| Compound | Space group | Functional | Result |
|---|---|---|---|
| Ce3As2S | Immm | r2SCAN | E<sub>f</sub> -1.98 eV atom⁻¹ |
| anti-Ruddlesden-Popper Ca4Sb2O | I4/mmm | an optimally tuned hybrid (PBE-based, with a spin-orbit correction) | computed E<sub>g</sub>,dir − E<sub>g</sub>,fund (OT hybrid functional) 0.31 eV |
| VIn<sub>2</sub>Te<sub>4</sub> | P-3m1, no. 164 | r2SCAN+rVV10 | average volume per atom 33.0 Å³ per atom |
| Nb<sub>2</sub>Zr<sub>3</sub>Ge<sub>3</sub> | P6<sub>3</sub>/mcm, no. 193 | r2SCAN | density 7.56 g/cm³; energy above the convex hull of competing phases 19 meV atom⁻¹; energy of cohesion 6.00 eV atom⁻¹; density of states at the Fermi level 0.56 per eV per atom |